{"formula": "In3AlCuAg", "sg": "I2_12_12_1", "xc": "rev-vdW-DF2", "remark": "doubtful: it includes the strain energy of another functional's geometry", "ΔH_f [eV/atom]": 0.02}
{"formula": "LaSF", "sg": "R-3m", "xc": "AM05", "remark": "doubtful: it includes the strain energy of another functional's geometry", "ΔH_f [eV/atom]": -3.04}
{"formula": "BiYCd2O6", "sg": "R3", "xc": "MACE-MPA-0 (machine-learned potential)", "ΔH_f [eV/atom]": -1.78}
{"formula": "Pb2Mg2Se3Te", "sg": "Cm", "xc": "r²SCAN", "ΔH_f [eV/atom]": -0.92}